Simulation summary

Q: What does HSE06-D3(BJ)//r2SCAN+rVV10 give for the reaction [C2F3O2]* + HfCp(NMe2)3 → NMe2* + [C2F3O2]Hf(C5H5)(NMe2)2 (HfCp(NMe2)3 = (cyclopentadienyl)tris(dimethylamido)hafnium) at a full inhibitor layer of CF3COOH (bound by CF3COOH + OH* → C2O2F3* + H2O; 3.4 per nm²), less one molecule per cell, on a-SiO2 with a surface OH coverage of 4.1 per nm² (1.45 nm² supercell) (remark: not checked against measurements; one patch of a glass that a learned potential made; the slab has a lower form)?
A: The transition-state energy (relative to the separated reactants) is 1.02 eV, the activation barrier (from the adsorbed state) is 1.79 eV, the reaction energy (from the separated reactants to the adsorbed products) is -1.33 eV and the reaction energy (from the separated reactants to the separated products) is -0.85 eV.

Task: estimate the transition-state theory on r2SCAN+rVV10 result for the reaction [C7H17NO2Si]H* + Hf(NMe2)4 → [C7H17NO2Si]Hf(NMe2)3* + HNMe2 (Hf(NMe2)4 = tetrakis(dimethylamido)hafnium) at a full inhibitor layer of (3-aminopropyl)triethoxysilane (bound by APTES + H* → SiC7H18NO2* + C2H6O; 1.7 per nm²), less one molecule per cell, on amorphous HfO2 with 6.7 OH per nm² (1.19 nm² cell, gas at 10 Pa) (remark: not checked against measurements; one patch of a glass that a learned potential made; the reference layer relaxed to a lower form; with estimated vibrations).
Answer: log10 of the net rate per site in s⁻¹, ignoring competing reactions (150 °C) -8.2, log10 of the net rate per site in s⁻¹, ignoring competing reactions (250 °C) -7.6 and log10 of the net rate per site in s⁻¹, ignoring competing reactions (350 °C) -7.2

Task: estimate the rev-vdW-DF2//r2SCAN+rVV10 result for the reaction [C4H9S]* + W(CO)6 → [C4H9S]W(CO)5* + CO at a full inhibitor layer of butanethiol (bound by BuSH → C4H9S* + ½ H2; 6.1 per nm²) on clean W(110) (1.48 nm² supercell) (remark: not checked against measurements; other bonds change too).
Answer: reaction energy (from the separated reactants to the separated products) 1.97 eV

Task: estimate the r2SCAN+rVV10 result for the reaction HfCp2Me2 → C12H15Hf* + H* (by C-H scission; HfCp2Me2 = bis(cyclopentadienyl)dimethylhafnium) at a full inhibitor layer of butanal (bound by butanal → C4H7O* + ½ H2; 3.8 per nm²), less one molecule per cell, on clean Ru(0001) (1.57 nm² supercell) (remark: an unconfirmed saddle).
Answer: reacting C-H distance at the transition state 1.58 Å, reacting H-Ru distance at the transition state 1.65 Å and reacting C-Ru distance at the transition state 2.07 Å

Task: estimate the transition-state theory on rev-vdW-DF2//r2SCAN+rVV10 result for the reaction [C6H5N]H* + AlH3(NMe3) → [C6H5N]AlH2(NMe3)* + H2 (AlH3(NMe3) = trihydrido(trimethylamine)aluminium) at a full inhibitor layer of aniline (bound by aniline → C6H6N* + ½ H2; 4.5 per nm²) on TiN (100), bare (A = 1.78 nm², P = 10 Pa) (remark: not checked against measurements; its electronic state is in doubt; with estimated vibrations).
Answer: log10 of the net rate per site in s⁻¹, ignoring competing reactions (150 °C) -24.0, log10 of the net rate per site in s⁻¹, ignoring competing reactions (250 °C) -19.3 and log10 of the net rate per site in s⁻¹, ignoring competing reactions (350 °C) -16.2

Q: What does transition-state theory on r2SCAN+rVV10 give for the reaction N-H* + MoO2Cl2 → N-MoOCl2(OH)* on Si(100)-(2×1), with one NH2 and one H on each dimer, and every NH2 on the same side of the row (1.18 nm² cell, gas at 10 Pa) (remark: this method missed its lab check on sticking probabilities; a spin crossing wasn't calculated; other bonds change too; the saddle may be that of another motion)?
A: The log10 of the prefactor of the reaction from the adsorbed state in s⁻¹ (250 °C) is 12.6 and the log10 of the rate constant of the reaction from the adsorbed state in s⁻¹ (250 °C) is 7.8.

Task: estimate the optB88-vdW//r2SCAN+rVV10 result for HfCl4 adsorbed on a full inhibitor layer of 3-hexyne (bound by hexyne + H* → C6H11*; 2.8 per nm²) on Cu native-oxide surrogate, Cu2O(100) with 5.6 bridging OH per square nanometer (1.43 nm² supercell) (remark: not checked against measurements; includes a rearrangement of the surface; it binds more strongly between the inhibitors).
Answer: molecular adsorption energy (negative if bound) -1.06 eV

Q: What does transition-state theory on rev-vdW-DF2//r2SCAN+rVV10 give for the reaction SiH3Cl → SiH3* + Cl* (with one of the surface's OH pulled off it and onto the Si in the product's settled form, so that the unit has no bond to the surface) on a-Al2O3 with a surface OH coverage of 7.2 per nm² (A = 1.11 nm², P = 10 Pa) (remark: this method missed its lab check on sticking probabilities; a lower path may exist; a product has no bond to the surface, and might desorb; includes a surface proton's move; one patch of a glass that a learned potential made; the product can fall back, so it assumes a further step that takes 1 s; the slab has a lower form; with estimated vibrations)?
A: The log10 of the net rate per site in s⁻¹, ignoring competing reactions (150 °C) is -5.4, the log10 of the net rate per site in s⁻¹, ignoring competing reactions (250 °C) is -5.2, the log10 of the net rate per site in s⁻¹, ignoring competing reactions (350 °C) is -6.5 and the log10 of the net rate per site in s⁻¹, ignoring competing reactions (450 °C) is -7.5.

Q: What does transition-state theory on r2SCAN+rVV10 give for the reaction [C4H7O]* + Ru(tmm)(CO)3 → [C4H7O]Ru(tmm)(CO)2* + CO (Ru(tmm)(CO)3 = tricarbonyl(trimethylenemethane)ruthenium) at a full inhibitor layer of butanal (bound by butanal → C4H7O* + ½ H2; 6.1 per nm²) on clean Co(0001) (A = 1.47 nm², P = 10 Pa) (remark: not checked against measurements; from a constrained structure, not a true saddle; the final products' energy is unknown; with estimated vibrations)?
A: The log10 of the net rate per site in s⁻¹, ignoring competing reactions (150 °C) is -75.1, the log10 of the net rate per site in s⁻¹, ignoring competing reactions (250 °C) is -61.0 and the log10 of the net rate per site in s⁻¹, ignoring competing reactions (350 °C) is -51.4.

Q: What does transition-state theory on optB88-vdW//r2SCAN+rVV10 give for the reaction [C7H5O2]* + HfCl4 → Cl* + [C7H5O2]HfCl3* at a full inhibitor layer of benzoic acid (bound by PhCOOH → C7H5O2* + ½ H2; 5.4 per nm²) on clean Cu(111) (A = 1.48 nm², P = 10 Pa) (remark: not checked against measurements; a chelated product may be lower; an inhibitor lifts off the surface, over an unknown barrier; from a constrained structure, not a true saddle; includes a rearrangement of the surface; the top may be a constrained point on the way into the layer; with estimated vibrations)?
A: The log10 of the net rate per site in s⁻¹, ignoring competing reactions (150 °C) is -16.3, the log10 of the net rate per site in s⁻¹, ignoring competing reactions (250 °C) is -12.9 and the log10 of the net rate per site in s⁻¹, ignoring competing reactions (350 °C) is -10.6.

Q: What does ωB97M-V//r2SCAN+rVV10 give for the reaction [C2H5S2]* + Ru(tmm)(CO)3 → [C2H5S2]Ru(tmm)(CO)2* + CO (Ru(tmm)(CO)3 = tricarbonyl(trimethylenemethane)ruthenium) at a full inhibitor layer of 1,2-ethanedithiol (bound by ethanedithiol + NH2* → C2H5S2* + NH3; 3.4 per nm²), less one molecule per cell, on amorphous Si3N4 with 4.3 NH2 and 4.3 NH per nm² (1.16 nm² cell) (remark: not checked against measurements; its edge-sharing tetrahedra may be unusually reactive; one patch of a glass that a learned potential made; the reference layer relaxed to a lower form; the slab has a lower form)?
A: The reaction energy (from the separated reactants to the adsorbed products) is 0.07 eV and the reaction energy (from the separated reactants to the separated products) is 0.22 eV.

Q: What does optB88-vdW//r2SCAN+rVV10 give for the reaction MoO2Br* + H2 → (MoO2Br·H2)* (with its H-H bond parted) on amorphous MoO3 (OH coverage 4.1 nm⁻²) as native molybdenum oxide, functionalized via O-H* + MoO2Br2 → O-MoO2Br* + HBr (1.46 nm² supercell) (remark: not checked against measurements; one patch of a glass that a learned potential made; the path was followed in a higher electronic state; the precursor's own reaction is doubtful)?
A: The reaction energy (from the separated reactants to the adsorbed products) is -0.54 eV.

Task: estimate the transition-state theory on rev-vdW-DF2//r2SCAN+rVV10 result for the reaction [O]* + Mo(CO)6 → [O]Mo(CO)5* + CO at a full inhibitor layer of acetic acid (bound by AcOH → C2H3O* + O* + ½ H2; 3.9 per nm²) on clean Mo(110) (A = 1.54 nm², P = 10 Pa) (remark: not checked against measurements; from a constrained structure, not a true saddle; the top may be a constrained point on the way into the layer; with estimated vibrations).
Answer: log10 of the net rate per site in s⁻¹, ignoring competing reactions (150 °C) -11.2, log10 of the net rate per site in s⁻¹, ignoring competing reactions (250 °C) -9.7 and log10 of the net rate per site in s⁻¹, ignoring competing reactions (350 °C) -8.7

Task: estimate the transition-state theory on ωB97M-V//r2SCAN+rVV10 (no better than guessing on published processes) result for the initial uptake of Mo(CO)6 with no inhibitor on H-terminated Si(110), one H per uppermost Si atom, vs. non-crystalline SiO2 with 4.1 OH per nm² (precursor partial pressure 10 Pa) (remark: r2SCAN+rVV10 missed its lab check on sticking probabilities; first steps on ideal surfaces, not a film's selectivity; one patch of a glass that a learned potential made; the slab has a lower form; this approach missed its lab check on selectivity).
Answer: log10 of the uptake rate on H-terminated Si(110) over that on SiO2 (150 °C) -8.4, log10 of the uptake rate on H-terminated Si(110) over that on SiO2 (250 °C) -6.6 and log10 of the uptake rate on H-terminated Si(110) over that on SiO2 (350 °C) -5.3

Task: estimate the rev-vdW-DF2//r2SCAN+rVV10 result for tetrakis(dimethylamido)hafnium adsorbed on a full inhibitor layer of (dimethylamino)trimethylsilane (bound by SiMe3(NMe2) → SiC5H14N* + ½ H2; 1.9 per nm²) on clean Ir(111) (1.59 nm² supercell) (remark: not checked against measurements).
Answer: molecular adsorption energy (negative if bound) -0.71 eV

Task: estimate the r2SCAN+rVV10 result for HfCl4 adsorbed on a full inhibitor layer of butylphosphonic acid (bound by BuPO3H2 → PC4H10O3* + H*; 2.8 per nm²) on w-CoO(0001) with a bridging OH density of 5.7 × 10¹⁴ cm⁻² (Co native oxide model) (1.40 nm² supercell) (remark: not checked against measurements; it binds more strongly between the inhibitors).
Answer: molecular adsorption energy (negative if bound) -1.48 eV

Task: estimate the transition-state theory on r2SCAN+rVV10 result for the reaction Hf(NMe2)4 → C8H23HfN4* + H* (by C-H scission; Hf(NMe2)4 = tetrakis(dimethylamido)hafnium) at a full inhibitor layer of 3-hexyne (bound by hexyne → C6H9* + H*; 2.6 per nm²), less one molecule per cell, on bare C54 TiSi2(001) surface (A = 1.57 nm², P = 10 Pa) (remark: not checked against measurements; assumes that the H is carried off; from a constrained structure, not a true saddle; the slab has a lower form; with estimated vibrations).
Answer: log10 of the net rate per site in s⁻¹, ignoring competing reactions (250 °C) -0.8 and log10 of the net rate per site in s⁻¹, ignoring competing reactions (350 °C) -1.8